DFT results

MoC (P-6m2), Na migration by the vacancy mechanism, on Mo's site, paired with a vacancy of Mo, rich limits set by the pure elements or spontaneous vacancies, ignoring other compounds; optB86b-vdW on r2SCAN geometries (remark: the same calculation in r2SCAN missed its lab check; diffusion in real samples may be far faster); activation energy of diffusion with equilibrium vacancies (Mo-rich): 8.41 eV; activation energy of diffusion with equilibrium vacancies (C-rich): 7.96 eV
decomposition of adsorbed Mo(C<sub>6</sub>H<sub>6</sub>)<sub>2</sub> to adsorbed Mo(C<sub>6</sub>H<sub>6</sub>) and adsorbed C<sub>6</sub>H<sub>6</sub> on the Mo(111) surface; RPBE//rev-vdW-DF2 (remark: the path may rise further; only an estimate, as no saddle converged; the reactant is unbound in this method, so this means little); activation barrier from the adsorbed reactant: 1.53 eV
amorphous mixed oxide of indium, gallium and zinc in the atomic proportions 4:2:3, O atom (bonded to 4 Zn; 3.64 Å from the defect) at an O vacancy holding one H (charge -1; as H on metal; the missing O was bonded to 1 In, 1 Ga and 2 Zn; nearest metals Ga at 1.7 Å, Zn at 1.9 Å, Zn at 1.9 Å, In at 2.6 Å and Ga at 3.2 Å); LAK on r2SCAN geometries (remark: such values missed their lab check; a learned potential made the glass; metals trap two of the electrons, and in HSE06 such forms are almost never as stable as charge +1); quadrupole coupling C_Q of ¹⁷O: -1.22 MHz
dissociation of adsorbed BF<sub>3</sub> into adsorbed BF<sub>2</sub> and F on Rh(100); harmonic transition-state theory on rev-vdW-DF2 (remark: this method missed its lab check on barriers); log10 of the forward rate constant in s⁻¹ (200 °C): 3.9; log10 of the forward rate constant in s⁻¹ (300 °C): 5.2; log10 of the forward rate constant in s⁻¹ (400 °C): 6.1; log10 of the backward rate constant in s⁻¹ (300 °C, per site at unit coverages): 10.3; log10 of the reaction probability per collision from the gas (300 °C): -7.8
rutile SnO2 (P42/mnm), Al on Sn's site, net spin 1 μB at charge 0 and 0 μB at charge -1; HISS (remark: the carrier changes its orbital on the way; from an extrapolated curve; such barriers missed their lab check, and real ones can be far lower); classical capture barrier from the configuration-coordinate curves (hole capture at charge -1): 0.00 eV
hafnium(IV) carbide (Fm-3m, #225), Ir diffusion by exchange with a vacancy, C-site substitutional–vacancy pair, vacancy also on the C site; PBEsol on r2SCAN geometries (remark: the same calculation in r2SCAN missed its lab check); activation energy of diffusion at a fixed vacancy concentration: 2.81 eV
the reaction cyclo[C(CH3)(SiH3)CHCHCHCH]* → cyclo[C(CH3)(SiH2)CHCHCHCH]* + H* on Si-terminated ZrSi2(021) (axes c < a < b); rev-vdW-DF2 (remark: this method missed its lab check); activation barrier from the adsorbed reactant: 0.22 eV; energy of the transition state relative to the gas-phase reactant: -1.11 eV
aqueous F⁻-assisted H<sub>2</sub>O<sub>2</sub> oxidation of the Ge-H bond of GeH<sub>2</sub>(SiH<sub>3</sub>)-H, a cluster model for SiGe, 3 extra waters included explicitly, relative to the preassociated etchant at 1 M, single-step oxidation path; ωB97M-V/C-PCM//B3LYP-D4 (remark: this method missed its lab check; the change with temperature is unreliable; B3LYP-D4 and ωB97M-V disagree, so the saddle may be misplaced; probably too high, as this functional overestimates saddles with a long O-O bond; ωB97M-V's barriers for Ge and SiGe are far above those from measured etch rates); log10 of the Eyring rate per bond in s⁻¹ (80 °C, 1 mol/L of preassociated etchant): -13.6
ZrSiO<sub>4</sub> (amorphous), reaction Si-O + NH3 → Si-NH2 + H-O of one molecule with one Si-O bond, at one 1.64 Å bond picked for a low transition state, with the attacked Si bonded to 4 O, and the leaving O to 1 Si and 2 Zr at angles of 100° and 137° to the bond, at the transition state; r2SCAN+rVV10 (remark: a learned potential made the glass; other bonds change too); Bader charge of the attacked Si: 3.20 e; Bader charge of the leaving O: -1.28 e; Bader charge of the molecule's N: -1.58 e; Bader charge of the transferred H: 0.58 e
first-order saddle point on the gas-phase protolysis pathway from Rh(CH<sub>3</sub>O)<sub>2</sub>F<sub>4</sub> + CH<sub>3</sub>OH to Rh(CH<sub>3</sub>O)<sub>3</sub>F<sub>3</sub> + HF, quartet path; ωB97X-D3(BJ); magnitude of the imaginary frequency: 72 cm-1; total Hirshfeld charge on the first reactant's atoms: -0.26 e; net spin population on the first reactant's atoms: 2.02
amorphous SiO<sub>2</sub> with 4.1 OH/nm², band of the O-H stretch of hydrogen-bonded OH bonded to Si (the lower in wavenumber of 2 such; one mode per cell) at the reacting site before the step O-H* + O-MoCl4* → (O)2MoCl3* + HCl (earlier: MoCl5 binds at O-H and loses Cl as HCl), lateral cell size 1.5 nm²; rev-vdW-DF2 (remark: such values missed their lab check in r2SCAN+rVV10; one small patch, and a learned potential made the glass); harmonic wavenumber: 3417 cm-1
beta-Si3N4 (P63/m), interstitial Ir, charge 0, spin 1/2, about C1 symmetry, nucleus: Si with 4 N at 1.72 to 1.74 Å, 3.54 Å from the atom with the most spin; HSE06 hybrid DFT (remark: the isotropic part lacks core polarization); isotropic ²⁹Si hyperfine coupling a: 2.30 MHz; axial ²⁹Si hyperfine coupling b (A∥ = a + 2b): -1.03 MHz
wurtzite aluminium nitride (P6<sub>3</sub>mc, #186), Hf<sub>Al</sub>-V<sub>N</sub>, charge +1, spin 1/2, about Cs symmetry, nucleus: N with 4 Al at 1.86 to 1.91 Å, 4.23 Å from the atom with the most spin, mean of 2 alike; DD-PBE0 on HSE06 geometries; isotropic ¹⁴N hyperfine coupling a: 2.18 MHz; axial ¹⁴N hyperfine coupling b (A∥ = a + 2b): 0.47 MHz; quadrupole coupling eQVzz/h of ¹⁴N: 0.28 MHz; net spin on the atom (in its Voronoi cell): 0.008 electrons
RhCl adsorbed on Si-terminated MnP-type RhSi(011) (axes b < a < c) precovered with 15.2 Si per nm², 1.58 nm² cell; optB88-vdW//rev-vdW-DF2 (remark: the same calculation in rev-vdW-DF2 missed its lab check on clean surfaces; the surface itself rearranges); formation energy (against Rh(s), HCl(g) and H2(g)): -1.80 eV
wurtzite Al<sub>0.67</sub>Sc<sub>0.33</sub>N(0001) film sandwiched between Ta-terminated TaN(111) electrodes under short-circuit conditions, 8 cation planes thick, ordered alloy with zigzag chains of the rarer cation, rock-salt TaN strained to fit the film, abrupt single-domain model, polarized from bottom to top, with one N vacancy in the outermost layer at the bottom interface, one per 55 Å², neutral cell; PBEsol with a finer k-mesh on r2SCAN+rVV10 geometries (remark: not checked against measurements; the electrode is strained by up to 5.4%; an electrode reconstructed); vacancy formation energy (relative to N2 at 0 K, uncorrected): 2.80 eV
WBr5 + PH3 → W(PH2)Br4 + HBr (gas-phase protonolysis); ωB97M-V//ωB97X-D3(BJ) (remark: this method missed its lab check on activation energies; strong spin-orbit coupling is left out); activation enthalpy at 298 K (from separated reactants, doublet path): 64.3 kJ/mol
N_Si–H complex near the Si(001)/Si<sub>4</sub>O<sub>5</sub>N<sub>2</sub> interface, d<sub>int</sub> = 7.3 Å (in Si, from interface #1); r2SCAN meta-GGA (remark: one site in one model; shallow levels aren't counted; the passivant doesn't stay bonded at the defect); stable charge across the gap of Si: 0.00 e
baddeleyite (zirconium(IV) oxide), Hf<sub>Zr</sub>-V<sub>O</sub>, q = 0, 4-fold coordinated O site, host O–Zr bond lengths 2.15–2.27 Å; r2SCAN meta-GGA (remark: the vacancy's electrons may be shared out unevenly); Bader charge of Zr (one atom 3.1 Å from the defect's centre): 2.39 e; Bader charge of O (mean over 2 atoms 3.2 Å from the defect's centre): -1.30 e; Bader charge of O (mean over 2 atoms 3.4 Å from the defect's centre): -1.38 e; Bader charge of Zr (one atom 3.4 Å from the defect's centre): 2.66 e; Bader charge of O (one atom 4.2 Å from the defect's centre): -1.30 e
wurtzite AlN with O on 6.25% of the anion sites and compensating vacancies on 2.08% of the cation sites, (0001) film at +1% biaxial strain, Al47N45O3 cell, uniform polarization reversal through the layered hexagonal structure; r2SCAN+rVV10; spontaneous polarization (half the charge switched along c): 126.1 μC/cm²; mean travel of the anions relative to the cations: 1.133 Å; effective charge of an anion over its travel: -2.92 e
amorphous Ga-Zn-O with Ga:Zn = 2:1, Ga atom (bonded to 5 O; 3.85 Å from the defect) at an O vacancy with one H 3.0 Å away (charge -1; as H on metal; the missing O was bonded to 2 Ga and 2 Zn; the metals nearest to the vacant site are Ga at 1.1 Å, Ga at 1.7 Å, Zn at 2.5 Å, Ga at 3.2 Å and Zn at 3.4 Å); r2SCAN meta-GGA (remark: such values missed their lab check; a learned potential made the glass; metals trap two of the electrons; includes a lasting rearrangement of the glass; the sign means little, as η is near 1); quadrupole coupling C_Q of ⁷¹Ga: -6.1 MHz; field-gradient asymmetry η: 0.99
amorphous mixed oxide of indium, gallium and zinc in the atomic proportions 1:1:2, In atom (bonded to 5 O; 2.70 Å from the defect) at interstitial H (charge +1; as a hydroxyl; nearest metals Ga at 2.5 Å, Zn at 2.6 Å, Ga at 2.7 Å, In at 2.7 Å and In at 2.8 Å); HSE06 on r2SCAN geometries (remark: such values missed their lab check, which had only other elements; a learned potential made the glass; includes a lasting rearrangement of the glass); quadrupole coupling C_Q of ¹¹⁵In: 314 MHz
amorphous As2Se3, one CO molecule, at one cell's bottleneck, centred 2.24 Å from the nearest atom of the undisturbed glass, closest contact C to As 2.77 Å; rev-vdW-DF2 on r2SCAN+rVV10 geometries (remark: not checked against measurements; a learned potential made the glass; one of the path's saddles is unconfirmed, so the barrier may be too low; a lower path may be missing); barrier to permeation (highest point of the easiest path through the glass, relative to the free gas): 0.76 eV; barrier to diffusion (highest point of the easiest path through the glass, relative to the lowest site): 0.88 eV
hydroxylated monoclinic HfO2(001), with 7.6 bridging OH per nm², C atom (in C7H12HfNO; bonded to 3 H and N; one of 2 alike) of the adsorbed product of the step O-Hf(C5H5)(NMe2)2* + H2O → O-Hf(C5H5)(NMe2)(OH)* + HNMe2 (earlier: HfCp(NMe2)3 binds at O-H and loses NMe2 as HNMe2), coverage 0.95 per nm²; HSE06 ΔSCF on r2SCAN+rVV10 geometries (remark: not checked against measurements; the product may have lower forms); core-level C 1s binding-energy shift (relative to C bonded to 3 H and N in gaseous HfCp(NMe2)3): -0.33 eV
amorphous Ga2O3, O atom (bonded to 2 Ga at 1.79 to 1.82 Å), defect-free, quenched sample 6; r2SCAN meta-GGA (remark: such values missed their lab check; a learned potential made the glass; the sign means little, as η is near 1); quadrupole coupling C_Q of ¹⁷O: -4.63 MHz; field-gradient asymmetry η: 0.98